DFT results

Within r²SCAN ΔSCF on HSE06 geometries, a Hf atom (bonded to 5 O at 1.96 to 2.32 Å and 1 Zr at 3.63 Å; 2.1 Å from the defect's centre; 0.9 Å into the amorphous Hf0.5Zr0.5O2 from the interface) at an O vacancy (charge 0; 2.7 Å into the amorphous Hf0.5Zr0.5O2 from the interface) in a stack of amorphous Hf0.5Zr0.5O2 on amorphous SiO2 (remark: atoms' shifts narrowly missed their lab check; one small model of the interface; the frozen core made Hf's shifts 21% too large in test molecules) is found to have a core-level Hf 4f binding-energy shift (relative to the same atom without the defect) of -0.79 eV.

Within r²SCAN ΔSCF on HSE06 geometries, a Hf atom (bonded to 6 O at 2.02 to 2.35 Å and 1 F at 2.17 Å; bonded to the added F; 2.9 Å into the amorphous HfO2 from the interface) at an O vacancy with added F (charge +1; 1.8 Å into the amorphous HfO2 from the interface) in a stack of non-crystalline HfO₂ layer over a non-crystalline InGaZn₄O₇ underlayer (remark: atoms' shifts narrowly missed their lab check; one small model of the interface; the frozen core made Hf's shifts 21% too large in test molecules) is found to have a core-level Hf 4f binding-energy shift (relative to the same atom without the defect) of 0.45 eV.

A Hf atom (bonded to 5 O at 2.00 to 2.11 Å; 2.0 Å from the defect's centre; 6.2 Å into the amorphous HfO2 from the interface) at an O vacancy (charge 0; 6.4 Å into the amorphous HfO2 from the interface) in a stack of a-HfO₂ on monolayer WSe₂ was studied in PBEsol ΔSCF on HSE06+D3(BJ) geometries (remark: atoms' shifts narrowly missed their lab check; one small model of the interface; the frozen core made Hf's shifts 21% too large in test molecules), where its core-level Hf 4f binding-energy shift (relative to the same atom without the defect) equals -0.36 eV, its initial-state part of the Hf 4f shift (relative to the same atom without the defect) equals -0.01 eV and its final-state (screening) part of the Hf 4f shift (relative to the same atom without the defect) equals -0.35 eV.

A Hf atom (bonded to 8 O at 2.06 to 2.54 Å; 2.7 Å from the defect's centre; 3.0 Å into the amorphous HfO2 from the interface) at interstitial H (charge +1; 1.9 Å into the amorphous HfO2 from the interface) in a stack of amorphous HfO2 on amorphous Al2O3 was studied in HSE06 ΔSCF (remark: atoms' shifts narrowly missed their lab check; one small model of the interface; includes a wider rearrangement of the stack; the frozen core made Hf's shifts 21% too large in test molecules), where its core-level Hf 4f binding-energy shift (relative to the mean line inside the amorphous HfO2 without the defect) equals 0.44 eV.

A Hf atom (bonded to 5 O at 2.01 to 2.17 Å and 1 Hf at 3.46 Å; 2.0 Å from the defect's centre; 6.7 Å into the amorphous HfO2 from the interface) at an O vacancy (charge 0; 6.6 Å into the amorphous HfO2 from the interface) in a stack of HfO₂ on (001)-oriented Si was studied in r²SCAN ΔSCF on HSE06 geometries (remark: atoms' shifts narrowly missed their lab check; one small model of the interface; a final state kept from drawing electrons into an empty level; the frozen core made Hf's shifts 21% too large in test molecules), where its core-level Hf 4f binding-energy shift (relative to the same atom without the defect) equals -0.33 eV.

A Hf atom (bonded to 5 O at 1.98 to 2.26 Å and 1 Hf at 3.23 Å; 1.8 Å from the defect's centre; 1.6 Å into the monoclinic HfO2 from the interface) at an O vacancy (charge 0; 0.8 Å into the monoclinic HfO2 from the interface) in a stack of monoclinic HfO2(001) on amorphous SiO2 was studied in PBEsol ΔSCF on HSE06 geometries (remark: atoms' shifts narrowly missed their lab check; one small model of the interface; the frozen core made Hf's shifts 21% too large in test molecules), where its core-level Hf 4f binding-energy shift (relative to the mean line inside the monoclinic HfO2 without the defect) equals -0.29 eV, its initial-state part of the Hf 4f shift (relative to the mean line inside the monoclinic HfO2 without the defect) equals -0.17 eV and its final-state (screening) part of the Hf 4f shift (relative to the mean line inside the monoclinic HfO2 without the defect) equals -0.12 eV.

A Hf atom (bonded to 5 O at 2.00 to 2.29 Å and 1 Hf at 3.79 Å; 2.0 Å from the defect's centre; 5.5 Å into the amorphous HfO2 from the interface) at an O vacancy (charge 0; 4.2 Å into the amorphous HfO2 from the interface) in a stack of a-HfO₂ on monolayer MoS₂ was studied in HSE06 ΔSCF on HSE06+D3(BJ) geometries (remark: atoms' shifts narrowly missed their lab check; one small model of the interface; the frozen core made Hf's shifts 21% too large in test molecules), where its core-level Hf 4f binding-energy shift (relative to the same atom without the defect) equals -0.53 eV.

Within r²SCAN ΔSCF on HSE06 geometries, a Hf atom (bonded to 5 O at 1.91 to 2.18 Å; 3.5 Å from the defect's centre; 2.8 Å into the amorphous Hf0.5Zr0.5O2 from the SiO2/Hf0.5Zr0.5O2 interface nearest the channel's lower face) at interstitial H (charge +1; 1.0 Å into the amorphous Hf0.5Zr0.5O2 from the SiO2/Hf0.5Zr0.5O2 interface nearest the channel's lower face) in a stack of Hf₀.₅Zr₀.₅O₂ on Si(001) with an interfacial SiO₂ layer (remark: atoms' shifts narrowly missed their lab check; one small model of the interface; a final state kept from drawing electrons into an empty level; the frozen core made Hf's shifts 21% too large in test molecules) is found to have a core-level Hf 4f binding-energy shift (relative to the mean line inside the amorphous Hf0.5Zr0.5O2 without the defect) of 0.20 eV.

Within PBEsol ΔSCF on r²SCAN geometries, a pair made of the H interstitial and substitutional Hf on the Ge site (Hᵢ–Hf_Ge) in quartz-type GeO₂ (charge +1, atom: Hf with 4 O at 1.91 to 2.08 Å, part of the defect) (remark: such values missed their lab check, which had only other elements; the frozen core may make Hf's shifts 10 to 20% too large) is found to have a core-level Hf 4f binding-energy shift (relative to Hf on Ge's site at charge 0) of 1.24 eV.

A Hf atom (bonded to 5 O at 1.96 to 2.07 Å; 2.3 Å from the defect's centre; 2.1 Å into the amorphous HfO2 from the interface) at an O vacancy with added 2 H (charge +4; at the interface) in a stack of non-crystalline HfO₂ layer over a non-crystalline In₃GaZn₂O₈ underlayer was studied in PBEsol ΔSCF on HSE06 geometries (remark: atoms' shifts narrowly missed their lab check; one small model of the interface; includes a wider rearrangement of the stack; the passivant doesn't stay bonded at the defect; the frozen core made Hf's shifts 21% too large in test molecules), where its core-level Hf 4f binding-energy shift (relative to the same atom without the defect) equals 0.82 eV, its initial-state part of the Hf 4f shift (relative to the same atom without the defect) equals 0.78 eV and its final-state (screening) part of the Hf 4f shift (relative to the same atom without the defect) equals 0.04 eV.

Within PBEsol ΔSCF on HSE06 geometries, a Hf atom (bonded to 5 O at 1.97 to 2.16 Å; 2.1 Å from the defect's centre; 3.2 Å into the amorphous HfO2 from the SiO2/HfO2 interface nearest the channel's upper face) at an O vacancy (charge 0; 2.9 Å into the amorphous HfO2 from the SiO2/HfO2 interface nearest the channel's upper face) in a stack of HfO2/SiO2 on Si(110) (remark: atoms' shifts narrowly missed their lab check; one small model of the interface; a final state kept from drawing electrons into an empty level; the frozen core made Hf's shifts 21% too large in test molecules) is found to have a core-level Hf 4f binding-energy shift (relative to the mean line inside the amorphous HfO2 without the defect) of -0.48 eV, an initial-state part of the Hf 4f shift (relative to the mean line inside the amorphous HfO2 without the defect) of -0.15 eV and a final-state (screening) part of the Hf 4f shift (relative to the mean line inside the amorphous HfO2 without the defect) of -0.33 eV.

Within HSE06 ΔSCF, a Hf atom (bonded to 5 O at 1.99 to 2.15 Å; 2.0 Å from the defect's centre; 0.6 Å into the amorphous HfO2 from the interface) at an O vacancy (charge 0; 2.0 Å into the amorphous HfO2 from the interface) in a stack of non-crystalline HfO₂ layer over a non-crystalline InGa₃Zn₂O₈ underlayer (remark: atoms' shifts narrowly missed their lab check; one small model of the interface; this charge may be bound only by the small cell; the frozen core made Hf's shifts 21% too large in test molecules) is found to have a core-level Hf 4f binding-energy shift (relative to the mean line inside the amorphous HfO2 without the defect) of -1.08 eV.

Within PBEsol ΔSCF on r²SCAN geometries, a Hf atom (bonded to 7 O at 2.03 to 2.57 Å; bonded to the added O; 2.9 Å into the monoclinic HfO2(010) from the electrode's outer plane) at interstitial O (1.9 Å into the monoclinic HfO2(010) from the electrode's outer plane) in a stack of monoclinic-phase HfO₂(010) between two Pt(111) electrodes (remark: atoms' shifts narrowly missed their lab check; one small model of the interface; the frozen core made Hf's shifts 21% too large in test molecules) is found to have a core-level Hf 4f binding-energy shift (relative to the same atom without the defect) of -0.20 eV, an initial-state part of the Hf 4f shift (relative to the same atom without the defect) of -0.33 eV and a final-state (screening) part of the Hf 4f shift (relative to the same atom without the defect) of 0.13 eV.